Calculated properties

- YScRuRh in F-43m: r²SCAN atomic volume 18.0 Å3/atom
- Sc2Tl in P6_3/mmc: r²SCAN atomic volume 23.0 Å3/atom
- TaVSi4 in P2: r²SCAN atomic volume 13.5 Å3/atom
- nickel trichloride (NiCl3) in P312: r2SCAN+U+rVV10 atomic volume 21.0 Å3/atom
- Mg8IrPd2 in Immm: r²SCAN atomic volume 18.0 Å3/atom
- CuPtCrO6 in C2/c: r2SCAN+U atomic volume 10.2 Å3/atom
- Ti6PtAl2 in P-62m: r²SCAN atomic volume 16.8 Å3/atom
- RhInBi in F-43m: r²SCAN atomic volume 22.8 Å3/atom
- LaNiPdAs2 in P4/nmm: r²SCAN atomic volume 18.2 Å3/atom
- K2In2Se3 in C2/m: r2SCAN+rVV10 atomic volume 30.9 Å3/atom
- AgCu3S3 in R-3: r²SCAN atomic volume 17.1 Å3/atom
- Y2MgIr3Ga4 in P-4m2: r²SCAN atomic volume 18.3 Å3/atom